tetragonal Heusler Rh2FeSn; DFT-r2SCAN; atomic volume 14.9 Å³ per atom
Ni6InTe2 in I4mm, no. 107; r2SCAN+rVV10; density 8.94 g cm⁻³; energy relative to competing phases 25 meV per atom; cohesive energy of the solid 4.25 eV atom⁻¹; electronic DOS g(E_F) 0.53 per eV per atom
Mo3PdPtN in P213, no. 198; DFT-r2SCAN; G-modulus 138 GPa; Young's modulus E 360 GPa
VAl31Bi16Sb16 in C2; r2SCAN+rVV10; density 5.26 g cm⁻³; energy relative to competing phases 55 meV per atom; cohesive energy of the solid 3.31 eV atom⁻¹
Pd4S in P-421c, (102) surface; RPBE; work function φ 4.80 eV
Ag16Zn8TiSi7Se32 in I-4; DFT-HSE06; theoretical E_g 2.03 eV
CuVO2 in R-3m; DFT-r2SCAN; ΔH_f -1.86 eV atom⁻¹
AgCuInGaTe4 in I-4, no. 82; r2SCAN+rVV10; density 5.99 g cm⁻³; cohesive energy of the solid 3.16 eV atom⁻¹